According to HISS, Rb2PbCd2S4 (C2/m) has a calculated lowest direct bandgap of 3.067 eV and a hole effective mass (harmonic mean over directions) of 1.078 m_0.

At the Stillinger-Weber (force field) level, Zn₆SeTe₅ (P4̄m2) shows a lowest Γ-point phonon frequency excluding acoustic modes (imaginary reported as negative) of 38.53 cm-1.

According to PBEsol, ordered Al₀.₅In₀.₅P₀.₂₅As₀.₂₅Sb₀.₅ (Fmm2) (+1% uniaxial strain along [100]) has a lowest Γ-point phonon frequency excluding acoustic modes (imaginary reported as negative) of 57.24 cm-1.

At the r2SCAN+SOC level, ZrTi₂Ru₃ (P4/mmm) shows a mean density of states in a window of roughly ±0.2 eV centred on E_F of 0.244 states/eV per atom.

At the r2SCAN+rVV10 level, Sn₅SiP₆ (Cm) shows an average nearest-neighbor distance around Sn (CN = 3) of 2.532 Å and an average nearest-neighbor distance around Si (CN = 3) of 2.279 Å.

According to r2SCAN, Hf₂V₃Pt (R3̄m) has a formation energy of -0.48 eV per atom.

According to LDA, SrHgF₄ (P4/mmm) (remark: doubtful: the cell and its end members may not have kept one structure) has an energy of mixing ΔE_mix (reference states: SrF₂ and HgF₂, both in space group Fm3̄m) of -0.270 meV per atom.

According to r2SCAN+D3(BJ), 1T-NbSe2 (P-3m1) (+5.4% shear strain between [11-20] and [0001]) has a lowest Γ-point phonon frequency excluding acoustic modes (imaginary reported as negative) of 151.6 cm-1.

At the LDA level, ScTiCuGa (P4mm) shows a calculated energy gap of 0.00 eV.

At the HSE06+D3 level, AuPS₂ (Pm) (-1% biaxial strain in the (100) plane) shows a calculated energy gap of 1.44 eV.

According to r2SCAN+rVV10, Na₃BrF₂ (P3̄m1) has a mean atomic volume of 15.9 A^3/atom.

According to r2SCAN, HfNb₃C₂P₂ (P3m1) has a formation energy of -1.02 eV per atom.